rhombohedral Sc<sub>2</sub>AsSb(11-20) surface [R-3m], d<sub>slab</sub> = 5.9 Å
functional: DFT (PBEsol)
surface energy: 1.4 J/m2